With r²SCAN, we obtain for InGa3PSb3 in P3m1 (-3% uniaxial strain along [1-100], other dimensions held) (remark: without LO-TO splitting) a highest phonon wavenumber at q = 0 (without LO–TO splitting) of 326 cm^-1.
Calculations on orthorhombic BaYCuS3 in Cmcm, #63 ([001], [010] shear strain component = +1.12%) with r²SCAN (remark: without LO-TO splitting) yield a highest phonon wavenumber at q = 0 (without LO–TO splitting) of 318 cm^-1.
With PET-OMat-S (machine-learned potential), we obtain for trigonal Pb3Sn3S4Se2 in P3m1, #156 (+2% [0001] uniaxial strain, lateral dimensions fixed) (remark: without LO-TO splitting) a highest phonon wavenumber at q = 0 (without LO–TO splitting) of 219 cm^-1.
Calculations on cubic BaSrCrTaO6 in F-43m, #216 (at 4 GPa) with HSE12 (remark: not the ground state; without LO-TO splitting) yield a highest phonon wavenumber at q = 0 (without LO–TO splitting) of 885 cm^-1.